DFT results

formula; space group; system; theory; remark; result
orthorhombic Ti3HfN2; Amm2; (010) face, 7.0 Å thick film; DFT-PBEsol; -; vacuum work function 3.66 eV
rhombohedral BiSnSbTe4; R3m; ultrathin sheet, 1-layer-thick film; DFT-HSE06; doubtful; conduction band minimum below the vacuum level 4.22 eV
rhombohedral Al2GaIn2Sb5; R3m; -; PET-OMat-S (machine-learned potential); -; enthalpy of formation -0.11 eV atom⁻¹
zincblende CuCl; -; (110) face, 16.8 Å thick film; DFT-PBEsol; doubtful: the cells may differ in a second way, such as a distortion that only some of them made, so their differences needn't come from the stated change; ionization potential (IP) 5.42 eV
orthorhombic SnGeN2; Ima2; Al at the Sn position (Al(Sn)), substituted fraction x = 1/8; DFT-r2SCAN; -; "net spin magnetization integrated over the cell 0.999 μB; maximum local spin moment 0.218 μB"
trigonal Mo2AlKO8; P-3m1; (10-10) face, 9.7 Å thick film; WC; doubtful: it includes the strain energy of another functional's geometry; E_surf 2.07 J m⁻²
orthorhombic NiPtSi2; Pmn21; (010) face, 10.7 Å thick film; DFT-PBEsol; -; E_surf 2.03 J m⁻²
monoclinic Zr3HfCa4S12; Pm; -; MACE-MPA-0 (machine-learned potential); -; "transverse wave speed cT in a polycrystalline solid 2.584 km s⁻¹; θD^el 306.1 K"